DFT (PBEsol) gives a sheet of indium(III) bromide (InBr₃) a valence band maximum below the vacuum level of 7.3 eV.